When AgCu<sub>2</sub>AsTe<sub>4</sub> in I-42m, No. 121 is calculated with HSE06, the volume is 28.2 Å³/atom.
We ran MACE-MPA-0 (machine-learned potential) on PrIrPt in Imma, No. 74 (-3% uniaxial strain along [100]) and found that its volume is 19.5 Å³/atom.